Calculated properties

## Cl3 Li1 V1 (C2/m)
r2SCAN+U results
average volume per atom: 21.2 Å³/atom

## Au3In4 (C2/m)
DFT-r2SCAN results
absorptive part of the interband relative permittivity at 3 eV: 7.8
absorptive part of the interband relative permittivity at 5 eV: 3.5

## Mg3 Sn1 (P6_3/mmc)
DFT-r2SCAN results
remark: metallic, and in good metals electrons carry most of the heat
Pugh ratio (K/G): 3.19
speed of sound (longitudinal): 4.32 km s⁻¹
shear wave velocity: 2.03 km s⁻¹
average speed of sound: 2.28 km s⁻¹
characteristic Debye temperature Θ: 242 K
κ_ph,min: 0.59 W/mK

## FrAgThS3 (Cmcm)
r2SCAN+rVV10 results
ΔE_f: -1.64 eV atom⁻¹